Crystal	Symmetry	Case	Functional	Remark	Result
(2×1)-reconstructed Si(100) surface with each dimer atom capped by one H	-	C atom (in C2HF3O2; bonded to 3 F and C) of reacted CF3COOH (inserted into a surface Si-Si bond), 0.85 nm⁻² coverage	r2SCAN+rVV10	other products may be lower	min. C-F bond distance 1.34 Å; longest C–F bond length 1.35 Å; C–C bond length 1.54 Å; vertical distance above the highest heavy atom of the adsorbate-free surface 2.8 Å
initially bare CoSi2(111), ending in a Si-Co-Si trilayer, after adsorbing 16.4 F per nm²	-	1.10 nm² cell	r2SCAN+rVV10	a rebuilt layer, which a real surface needn't reach; r2SCAN+rVV10's magnetism here may be an artefact	mean QTAIM (Bader) atomic charge in the starting surface, surface Co subsequently bonded to 2 added F -1.03 e; mean net atomic charge (Bader) after modification, surface Co with 2 added F neighbours -0.36 e; ⟨d(Co–Si)⟩ of the intact back bonds before modification for surface Co bonded to 2 of the added F atoms 2.292 Å; ⟨d(Co–Si)⟩ of the intact back bonds after modification for surface Co bonded to 2 of the added F atoms 2.270 Å
rearranged OH-terminated amorphous InGaZnO4 with 5.2 OH/nm² replaced by Cl	-	removal of one surface atom as InCl3(g), 1.16 nm² supercell	RPBE//r2SCAN+rVV10	not checked against measurements; a rebuilt layer, which a real surface needn't reach; an upper bound; one patch of a glass that a learned potential made	energy of removal at the most favourable site found, using surface ligands where any are needed 3.47 eV
cubic platinum	Fm-3m	Co_Pt at the unstable stacking fault along the 1/6[11-2] slip path on (111)	RPBE on r2SCAN geometries	not checked against measurements	E_seg at the site nearest the fault plane, negative for binding 0.074 eV; segregation energy at the lowest-energy site near the fault (negative = bound) -0.027 eV
gas-phase abstraction Pt(MeCp)(CH3)3 + CH3 → Pt(cyclo[C(CH2)CHCHCHCH])(CH3)3 + CH4	-	-	r2SCAN-D4//ωB97X-D3(BJ)	the same calculation in ωB97M-V missed its lab check on transition metals' reaction enthalpies	enthalpy change of the reaction at 298 K -59.2 kJ mol⁻¹
amorphous In-Ga-Zn-O (In:Ga:Zn = 5:1:6)	-	Zn atom (bonded to 5 O; 3.40 Å from the defect) at interstitial H (charge +1; as a hydroxyl; nearest metals Zn at 2.6 Å, Ga at 2.7 Å, Zn at 2.8 Å, Zn at 2.8 Å and In at 2.9 Å)	r2SCAN	not checked against measurements; a learned potential made the glass; without the cell's charged background, about 0.2 eV higher per unit of positive charge; with the core hole its sign may differ	initial-state Zn 1s core-level binding energy shift relative to the Zn average in the defect-free film -0.28 eV; ΔE_B(Zn 1s, initial state) with respect to the same site in the defect-free cell 0.09 eV
tetragonal (P42/nmc) phase of ZrO2 with cation-site Ta on 3.12% of cation sites and anion-site N on 1.56% of anion sites	-	fully relaxed, single Zr31TaO63N SQS	r2SCAN+rVV10	-	effective coordination number of N 2.8; mean bond length of nitrogen atoms 2.053 Å
CH3N(C)CH2CN(CH)CH3* dissociation into CH3N(C)CH2C* and CH3NCH* on Ni(111)	-	-	harmonic transition-state theory on rev-vdW-DF2	this method missed its lab check on barriers	log10 of the forward rate constant in s⁻¹ at 200 °C 7.6; log10 of the forward rate constant in s⁻¹ at 300 °C 8.6; log10 of the forward rate constant in s⁻¹ at 400 °C 9.3; log10 k_b (s⁻¹ per site, unit coverages) at 300 °C 1.6